formula & symmetry & theory & spectral width of the hyperbolic regime [eV] & average interband ε₂ between 800 and 2500 nm \\
\hline
CaPt2InSi & P4/nmm & r2SCAN & 0.00 & 37 \\
Sr2PtCuGa4 & Amm2 & r2SCAN & 0.00 & 34 \\
Y4NiIr3 & Pmmm & r2SCAN & 0.00 & 40 \\
Au3InGa2 & P21/m & r2SCAN & 0.00 & 52 \\
Mg2Ag9Zn & P4/mmm & r2SCAN & 0.00 & 7.6 \\
Sc3MgGa12 & P4/mmm & r2SCAN & 0.00 & 52 \\
La5RhAu2 & Pbam & r2SCAN & 0.00 & 47 \\
Mg8PtZn2 & C2/m & r2SCAN & 0.00 & 46 \\
Y5ZrP6 & C2/m & r2SCAN & 0.00 & 3.1 \\
La3Rh2Zn9 & Immm & r2SCAN & 0.00 & 52 \\
Mg2In2Sn3 & Cmmm & r2SCAN & 0.00 & 77 \\
Sr2PtCu3Sn4 & P-4m2 & r2SCAN & 0.00 & 33 \\